DFT results

NbMoB₄ [Pmmm, No. 47] / DFT-PBE / density of states within about 0.2 eV of the Fermi energy 0.402 states/eV per atom
BaHg [Pm3̄m, No. 221], (001)-plane biaxial strain: +2%, cell clamped out of plane / DFT-PBE / density of states within about 0.2 eV of the Fermi energy 0.748 states/eV per atom / Fermi velocity averaged over the Fermi surface 6.171 10⁵ m/s / mean in-plane stress σ∥ (positive = tensile) 1.035 GPa